Simulation summary

| compound | space group | case | functional | remark | result |
|---|---|---|---|---|---|
| Ag<sub>3</sub>Au<sub>2</sub>(100) surface | Fdd2, orthorhombic | 9.7 Å thick | HSEsol | - | computed energy band gap 0.0 eV |
| AuCuNi<sub>2</sub> | I-4m2, tetragonal | - | EAM (force field) | - | B<sub>0</sub> 122 GPa |
| Zr2ZnSi | C2 | Hf substituting for Zr (next to 3 Si and 4 Zn), 1 in 14 | vdW-DF-cx | - | electronic density of states near the Fermi level (within about 0.4 eV) 0.665 states/eV per atom |
| Ca<sub>2</sub>PPt | Amm2, orthorhombic | - | DFT-r2SCAN | - | electronic density of states near the Fermi level (within about 0.2 eV) 0.577 states/eV per atom; average Fermi velocity 2.950 10⁵ m/s |
| Mg2Cd2ZnS5 | Cm | Cu substituting for Zn, 1 in 5 | DFT-r2SCAN | - | substitution energy 2.0 eV |
| ordered AlP<sub>0.625</sub>Sb<sub>0.375</sub> | Amm2, orthorhombic | neutral V<sub>Sb</sub> (site 1 of 2), cell size N<sub>atoms</sub> = 32 | DFT-r2SCAN | - | net spin magnetic moment per cell 1 μ_B; maximum site-projected spin moment 0.127 μ_B |
| SrVZnF6 | P312 | (11-20) surface, 5.4 Å film | r²SCAN+rVV10 | doubtful: it includes the strain energy of another functional's geometry | γ<sub>surf</sub> 0.7 J m⁻² |
| InO<sub>8</sub>V<sub>2</sub>Y | I-4m2, tetragonal | - | PET-MAD-S 1.6 (machine-learned potential) | doubtful: the cell is unstable against strain in DFT | C44 13.56 GPa; Poisson's ratio (Voigt–Reuss–Hill average) 0.392; longitudinal acoustic velocity (polycrystalline average) 6.394 km/s; shear sound speed (polycrystalline) 2.694 km/s; elastic Debye temperature θ<sub>D</sub> 388.2 K |
| AsBa<sub>2</sub>(110) surface | Fm-3m, cubic | 16.4 Å thick | DFT-PBEsol | - | work function 2.4 eV |
| Au<sub>7</sub>Sb<sub>3</sub> | P-1, triclinic | neutral Au<sub>Sb</sub> (10-fold site), 30-atom cell, Au-rich growth conditions | DFT-PBEsol | - | defect formation enthalpy ΔH<sub>f</sub> 0.1 eV |
| IrLa<sub>2</sub>O<sub>6</sub>Zn | P2<sub>1</sub>/c, monoclinic | - | HSE12s | - | computed energy band gap 1.8 eV |
| CaSb<sub>2</sub>Ti(11-20) surface | R3m, rhombohedral | 8.1 Å thick | DFT-r2SCAN | - | mean distance to the closest neighbouring atom 2.793 Å; slab thickness d between the centres of the outermost atoms 6.674 Å; minimum distance between any two atoms 2.644 Å |
| U₂PN₂ | P3̄m1, trigonal | substitutional As impurity at the P site, 1 in 6 | DFT-PBEsol | - | substitution energy 0.5 eV |
| F<sub>8</sub>Zn<sub>2</sub>Zr(110) surface | C2/m, monoclinic | 11.2 Å thick | DFT-r2SCAN | - | E<sub>vac</sub> − E<sub>VBM</sub> 9.0 eV |
| AlAu<sub>2</sub> | - | (110) thin film, ≈10-Å-thick layer | DFT-PBEsol | - | electronic density of states near the Fermi level (within about 0.2 eV) 0.263 states/eV per atom |
| orthorhombic AgCu₂AsS₄ | Pmn2₁, orthorhombic | - | HSEsol | - | median ħω of optical transitions 4.958 eV |